Simulation summary

Task: estimate the r2SCAN meta-GGA result for Rb2Bi2(SeO3)3F2 (Cm).
Answer: highest polar longitudinal frequency 830 cm-1

Q: What does r2SCAN and HSE06 give for TlCuAsO4 (C2/c)?
A: The highest polar longitudinal frequency is 900 cm-1.

Q: What does r2SCAN meta-GGA give for Rb4PbO4 (P-1)?
A: The highest polar longitudinal frequency is 565 cm-1.

Q: What does r2SCAN meta-GGA give for Sn3BrF5 (No. 14)?
A: The highest polar longitudinal frequency is 477 cm-1.

Task: estimate the r2SCAN and HSE06 result for SrMnPF (P4/nmm).
Answer: highest polar longitudinal frequency 386 cm-1

Q: What does r2SCAN+U and HSE06 give for Cs2MnP2O7 (Pnma)?
A: The highest polar longitudinal frequency is 1211 cm-1.

Task: estimate the r2SCAN+U and HSE06 result for hetaerolite (ZnMn2O4).
Answer: highest polar longitudinal frequency 727 cm-1

Task: estimate the r2SCAN+U and HSE06 result for BaMnTeO6 (No. 149).
Answer: highest polar longitudinal frequency 716 cm-1

Task: estimate the r2SCAN and HSE06 result for Ag2CuAuF6 (No. 2).
Answer: highest polar longitudinal frequency 550 cm-1

Task: estimate the r2SCAN meta-GGA result for Au3P11 (No. 8).
Answer: highest polar longitudinal frequency 478 cm-1

Q: What does r2SCAN and r2SCAN+rVV10 give for Nb2S9 (No. 2)?
A: The highest polar longitudinal frequency is 556 cm-1.

Task: estimate the r2SCAN+U and HSE06 result for GaWMoO6 (No. 7).
Answer: highest polar longitudinal frequency 821 cm-1

Q: What does r2SCAN and HSE06 give for Ag2MnGeS4 (I-4)?
A: The highest polar longitudinal frequency is 401 cm-1.

Task: estimate the r2SCAN+U and HSE06 result for Ca2Mo3O8 (No. 2).
Answer: highest polar longitudinal frequency 739 cm-1

Task: estimate the r2SCAN meta-GGA result for Na2Pd(SeO4)2 (P-1).
Answer: highest polar longitudinal frequency 969 cm-1

Q: What does r2SCAN meta-GGA give for LaPS (Pnma)?
A: The highest polar longitudinal frequency is 385 cm-1.

Q: What does r2SCAN meta-GGA give for NdP3O9 (No. 20)?
A: The highest polar longitudinal frequency is 1365 cm-1.

Q: What does r2SCAN meta-GGA give for CsSbClF3 (I-42m)?
A: The highest polar longitudinal frequency is 573 cm-1.

Q: What does r2SCAN and r2SCAN+rVV10 give for Rb3As (P63/mmc)?
A: The highest polar longitudinal frequency is 124 cm-1.

Q: What does r2SCAN and r2SCAN+rVV10 give for Tl2HgSnTe4 (No. 121)?
A: The highest polar longitudinal frequency is 192 cm-1.

Q: What does r2SCAN and r2SCAN+rVV10 give for AgCd2GaTe4 (No. 121)?
A: The highest polar longitudinal frequency is 210 cm-1.

Task: estimate the r2SCAN and HSE06 result for Y2MnO2Se2 (No. 115).
Answer: highest polar longitudinal frequency 592 cm-1

Q: What does PBEsol+U give for BaCoF4 (Cc)?
A: The highest polar longitudinal frequency is 490 cm-1.

Task: estimate the r2SCAN meta-GGA result for BaLa2In2S7 (Pbam).
Answer: highest polar longitudinal frequency 341 cm-1

Task: estimate the r2SCAN meta-GGA result for SnP3O9 (P312).
Answer: highest polar longitudinal frequency 1352 cm-1

Task: estimate the r2SCAN meta-GGA result for SrZrF6 (Cmme) (remark: has imaginary modes).
Answer: highest polar longitudinal frequency 612 cm-1

Task: estimate the r2SCAN and HSE06 result for brannerite-type CuV2O6 (C2/m).
Answer: highest polar longitudinal frequency 988 cm-1

Task: estimate the r2SCAN and HSE06 result for BaPtIrO6 (No. 149).
Answer: highest polar longitudinal frequency 664 cm-1

Q: What does r2SCAN meta-GGA give for Ca2NI (P63/mmc)?
A: The highest polar longitudinal frequency is 468 cm-1.

Task: estimate the r2SCAN meta-GGA result for Mg6PdO8 (No. 225).
Answer: highest polar longitudinal frequency 690 cm-1

Q: What does r2SCAN meta-GGA give for LaC6N9 (Cmcm)?
A: The highest polar longitudinal frequency is 2340 cm-1.

Q: What does r2SCAN+U and HSE06 give for K3FeO3 (C2/m)?
A: The highest polar longitudinal frequency is 672 cm-1.